DFT results

We ran r2SCAN+SOC on Sc₇Cl₁₂ [R-3] and found that its average DOS within approximately ±0.4 eV of the Fermi level is 0.718 states/eV per atom. As measured, CoPt3 (Cu3Au type, Pm-3m) has an ordered moment of 1.64 μB (for Co, atomically ordered). We ran r2SCAN meta-GGA on CoPt₃ [Pmmm] and found that its average DOS within approximately ±0.4 eV of the Fermi level is 1.014 states/eV per atom, its spin polarization near the Fermi level is -26.02 % and its largest local magnetic moment (spin contribution) is 2.258 Bohr magnetons.